DFT results

## Cs3AuHF [P21/m]
r2SCAN+rVV10 results
avg. Bader vol. (Cs): 38.7 Å3
avg. Bader vol. (Au): 48.0 Å3
avg. Bader vol. (H): 21.9 Å3
avg. Bader vol. (F): 18.8 Å3

## Sr3VN3 [P63/m]
r2SCAN results
electron effective mass: 2.40 m_e

## RbKTcBr6 [P-31c]
r2SCAN+rVV10 shifted to the HSE06 gap results
photon energy at which the direct absorption coefficient reaches 1 μm⁻¹: 2.87 eV
calculated E_onset − E_g: 0.01 eV
photon energy at which the direct absorption coefficient reaches 10 μm⁻¹: 2.93 eV
coefficient of direct absorption for 589 nm light: 0.00 per μm
η_max of an ideal 0.5 μm thick solar cell (direct transitions only): 6.2 %

## AcWN3 [R3c]
r2SCAN results
minimum W–N interatomic distance: 1.88 Å
minimum Ac–N interatomic distance: 2.70 Å

## Sr2RhH7 [C2/c]
r2SCAN results
avg. Bader vol. (Sr): 18.9 Å3
avg. Bader vol. (Rh): 17.4 Å3
avg. Bader vol. (H): 9.3 Å3

## C11H14O5 [P21]
r2SCAN+rVV10 results
energy above the convex hull: 210 meV atom⁻¹
cohesive energy: 4.76 eV per atom
density: 1.48 g/cc

## Ba2MgCu3As4 [P-4m2]
r2SCAN results
enthalpy of formation: -0.7 eV per atom

## Mg2Al2Se5 [P-3m1]
r2SCAN+rVV10 results
volume: 23 Å³ per atom

## C14N4Cl4F6 [P-1]
r2SCAN+rVV10 results
electron effective mass: 4.90 m_e

## CsGd(NH2)4 [Cc]
r2SCAN results
minimum N–H interatomic distance: 1.02 Å
minimum Gd–N interatomic distance: 2.38 Å
minimum Cs–N interatomic distance: 3.23 Å

## CaMg3Ni [Cmmm]
r2SCAN results
compression modulus: 43 GPa

## Na2Al2SeS3 [C2]
r2SCAN results
electron effective mass for density of states calculations: 0.29 m_e
effective conduction band density of states (300 K): 4e+18 cm^-3
energy offset of the second conduction band from the first: 0.32 eV
hole eff. mass: 2.1 m_e
hole DOS mass m_dh: 2.7 m_e
hole effective density of states (Nv) at 300 K: 1.1e+20 cm^-3

## C7H5N3OS [P21/c]
r2SCAN+rVV10 results
energy above the convex hull: 277 meV atom⁻¹
cohesive energy: 5.09 eV per atom
density: 1.61 g/cc

## SmB6O8[B(OH)3](OH)5 [P-1]
r2SCAN+rVV10 results
in-plane electron mass: 4.3 m_e
electron effective mass for density of states calculations: 2.8 m_e
effective conduction band density of states (300 K): 1.2e+20 cm^-3
energy offset of the second conduction band from the first: 0.04 eV
hole eff. mass: 10 m_e
m_h* (∥ layers): 6.7 m_e

## Cs6CdCl8 [Fm-3m]
r2SCAN+rVV10 results
avg. Bader vol. (Cs): 38.8 Å3
avg. Bader vol. (Cd): 16.5 Å3
avg. Bader vol. (Cl): 36.2 Å3

## C10H7Br2NO2 [P-1]
r2SCAN+rVV10 results
shear modulus: 5.9 GPa
modulus of elasticity in tension: 15.4 GPa
ν: 0.30
density: 2.19 g/cc
bulk modulus of elasticity: 11.8 GPa
universal anisotropy index A^U: 5.8

## La2Pt8B [Amm2]
r2SCAN results
stiffness matrix element C11: 306 GPa
stiffness matrix element C12: 152 GPa
stiffness matrix element C13: 125 GPa
stiffness matrix element C22: 225 GPa
stiffness matrix element C23: 138 GPa
stiffness matrix element C33: 256 GPa

## La2Pt6Al [P-3m1]
r2SCAN results
compression modulus: 152 GPa

## BaCuSnSb [Cmcm], 119Sn Mössbauer parameters
r2SCAN+rVV10 results
Sn Mössbauer isomer shift with respect to CaSnO3 or SnO2: 2.11 mm/s
tin quadrupole splitting Δ: 1.52 mm/s
EFG V_zz (Sn): -18.3 ×10²¹ V/m²
asymmetry parameter of the electric field gradient at Sn: 0.00

## Sr12Au6Sn [Im-3]
r2SCAN results
stiffness matrix element C11: 43.5 GPa
stiffness matrix element C12: 14.5 GPa
stiffness matrix element C44: 6.2 GPa

## Ti4CuInN2 [P-6m2]
r2SCAN results
EFG V_zz (Cu): -6.74 ×10²¹ V/m²
asymmetry parameter of the electric field gradient at Cu: 0.00
Cu quadrupolar coupling constant C_Q (absolute value): 35.8 MHz
highest nuclear quadrupole resonance frequency of copper: 17.9 MHz
EFG V_zz (In): -20.9 ×10²¹ V/m²
asymmetry parameter of the electric field gradient at In: 0.00

## AgPd2Te4 [P2/m]
r2SCAN+rVV10 results
tellurium 5p occupation number per atom: 4.2
barycentre of the filled part of the Te 5p band referenced to the Fermi energy: -3.44 eV

## K2Sn3Cl8 [C2/m]
r2SCAN+rVV10 results
electron effective mass for density of states calculations: 1.0 m_e
effective conduction band density of states (300 K): 2.6e+19 cm^-3
energy offset of the second conduction band from the first: 0.35 eV
hole eff. mass: 6.3 m_e
hole DOS mass m_dh: 11 m_e
hole effective density of states (Nv) at 300 K: 8.8e+20 cm^-3

## SrNi5Sn2 [Immm]
r2SCAN results
real permittivity ε′ at 633 nm: -6.6
imaginary part of the relative permittivity at 633 nm: 13